Simulation summary

Ag1 Cu1 Ir1 Ru1 (space group P4mm); DFT-PBEsol; density of states within about 0.2 eV of the Fermi level 0.610 states/eV per atom; mean Fermi velocity 4.344 10⁵ m/s; Drude plasma energy (mean over directions) 5.022 eV; Drude plasma energy (in the basal plane) 5.462 eV; Drude plasma energy (along c) 4.000 eV; resistivity times mean free path, ρλ (mean over directions) 9.922 10⁻¹⁶ Ω m²
In2 Lu3 N5 (space group C2/m); DFT (LDA); volume 12.5 Å³/atom